Simulation summary

When the second activated complex formed as HBr splits the tin–oxygen bond of Sn(OH)$_{3}$-OSn(OH)$_{3}$ (a cluster mimicking SnO$_{2}$) in aqueous solution (3 further explicit waters, etchant at 1 mol/L, its parts already together, a path on which the metal first binds the new group; at this point: Sn-O breaks) is calculated with B3LYP-D4/C-PCM, the Sn-O bond distance (bond to the leaving group) is 3.158 angstrom and the imag. freq. (abs. value) is 47 1/cm.
We ran B3LYP-D4/C-PCM on the first transition state in the aqueous cleavage of the Sn-O bond of Sn(OH)3-OIn(OH)2(H2O) (a cluster model of an oxide of In, Ga, Zn or Sn, such as IGZO or ITO) by HF with H3O⁺ (3 further explicit waters, etchant at 1 mol/L, its parts already together, a path on which the metal first binds the new group; at this point: Sn-F forms) and found that its Sn-O bond distance (bond to the leaving group) is 2.097 angstrom, its imag. freq. (abs. value) is 84 1/cm, its r(Sn–F, forming) is 3.048 angstrom and its angle between the forming bond and the leaving-group bond is 84 degrees.
When gaseous SnO2⁻ (doublet, anion of: tin dioxide) is calculated with ωB97X-D3(BJ), the center-to-ligand Sn-O separation is 1.883 angstrom and the ∠O–Sn–O is 128 degrees.
We ran B3LYP-D4/C-PCM on the aqueous species Sn(OH)$_{3}$–OZn(OH)(H$_{2}$O)$_{2}$ (prior to attack on the bond marked by the dash) and found that its Sn-O bond distance (bond to the leaving group) is 1.933 angstrom.
When the intermediate in the aqueous cleavage of the Sn-O bond of Sn(OH)3-OGa(OH)2(H2O) (a cluster model of an oxide of In, Ga, Zn or Sn, such as IGZO or ITO) by HF2⁻ (3 further explicit waters, etchant at 1 mol/L, a path on which the metal first binds the new group; at this point: with the bond whole and a new group other than water on the metal) is calculated with B3LYP-D4/C-PCM, the Sn-O bond distance (bond to the leaving group) is 2.160 angstrom, the new Sn–F bond length is 2.024 angstrom and the entering group–reaction centre–leaving group bond angle is 170 degrees.
When the first transition state in the aqueous cleavage of the Sn-O bond of Sn(OH)3-OZn(OH)(H2O)2 (a cluster model of an oxide of In, Ga, Zn or Sn, such as IGZO or ITO) by HF with H3O⁺ (3 further explicit waters, etchant at 1 mol/L, its parts already together, a path on which the metal first binds the new group; at this point: Sn-F forms) is calculated with B3LYP-D4/C-PCM, the Sn-O bond distance (bond to the leaving group) is 2.023 angstrom, the imag. freq. (abs. value) is 100 1/cm, the r(Sn–F, forming) is 2.921 angstrom and the angle between the forming bond and the leaving-group bond is 75 degrees.
We ran B3LYP-D4/C-PCM on the transition state in the aqueous cleavage of the Sn-O bond of Sn(OH)3-OGa(OH)2(H2O) (a cluster model of an oxide of In, Ga, Zn or Sn, such as IGZO or ITO) by water (3 further explicit waters, in pure water, hydrolysis; at this point: Sn-O breaks) and found that its Sn-O bond distance (bond to the leaving group) is 3.054 angstrom and its imag. freq. (abs. value) is 96 1/cm.
When the second transition state in the aqueous cleavage of the Sn-O bond of Sn(OH)3-OSn(OH)3 (a cluster model of SnO2) by HF2⁻ with NH4⁺ (3 further explicit waters, etchant at 1 mol/L, its parts already together, a path on which the metal first binds the new group; at this point: Sn-F forms and 2 H transfers) is calculated with B3LYP-D4/C-PCM, the Sn-O bond distance (bond to the leaving group) is 2.128 angstrom, the imag. freq. (abs. value) is 89 1/cm, the r(Sn–F, forming) is 2.951 angstrom and the angle between the forming bond and the leaving-group bond is 84 degrees.
We ran B3LYP-D4/C-PCM on the third intermediate in the aqueous cleavage of the Sn-O bond of Sn(OH)3-OSn(OH)3 (a cluster model of SnO2) by HF2⁻ (1 further explicit water, etchant at 1 mol/L, a path on which the metal first binds the new group; at this point: with the bond whole and a new group other than water on the metal) and found that its Sn-O bond distance (bond to the leaving group) is 2.113 angstrom.